Computed values

single Cu adatom on Mo(110) with 0.25 ML Ir substituted into the top layer / RPBE (remark: the same calculation in r2SCAN+rVV10 missed its lab check on metal adatoms; the added element's arrangement is assumed) / adatom adsorption energy, E<sub>ads</sub> = E(slab+atom) − E(slab) − E(atom): -2.956 eV
a single Pt adatom on Cu(100) / DFT-PBEsol (remark: the same calculation in r2SCAN+rVV10 missed its lab check on metal adatoms) / adatom adsorption energy, E<sub>ads</sub> = E(slab+atom) − E(slab) − E(atom): -5.588 eV